Calculated properties

substitutional Ru (on Si) at the (113) twin interface in Strukturbericht C54 TiSi2, solute coverage 2.79 nm⁻², axes a < b < c / r2SCAN meta-GGA (remark: the solute changed the boundary's structure) / min. Ru-Si interatomic distance, d_min: 2.35 Å / min. Ru-Ti interatomic distance, d_min: 2.61 Å / net atomic charge of the Ru solute from Bader analysis: -1.42 e / solute-induced expansion normal to the boundary (relative to the clean boundary): -0.03 Å
Ru replacing Si at the Σ = 9 (221)[1-10] symmetrical tilt grain boundary in C1 (fluorite) CoSi2, boundary loaded with 2.36 solute atoms per nm² / r2SCAN meta-GGA / min. Ru-Si interatomic distance, d_min: 2.42 Å / min. Ru-Co interatomic distance, d_min: 2.61 Å / net atomic charge of the Ru solute from Bader analysis: -0.58 e / solute-induced expansion normal to the boundary (relative to the clean boundary): -0.10 Å